[r2SCAN] CaNiRhGe2 (I-4m2): Ge 4p orbital occupancy per atom = 3.2, occupied Ge 4p band center relative to the Fermi level = -3.56 eV
[r2SCAN] rhombohedral Co7 Sn6 Ti4 (R-3m): Ti 3d orbital occupancy per atom = 2.9, occupied Ti 3d band center relative to the Fermi level = -1.98 eV, Co 3d orbital occupancy per atom = 7.9, occupied Co 3d band center relative to the Fermi level = -2.20 eV, Sn 5s orbital occupancy per atom = 1.4, occupied Sn 5s band center relative to the Fermi level = -8.22 eV
[r2SCAN] monoclinic Ba1 O7 Si2 Zr1 (C2): O 2p orbital occupancy per atom = 5.1, oxygen 2p band centre (filled states only, valence band top at zero) = -2.36 eV
[r2SCAN] rhombohedral Li4 Np1 S8 U3 (R-3m): S 3p orbital occupancy per atom = 4.7, occupied S 3p band center relative to the Fermi level = -4.10 eV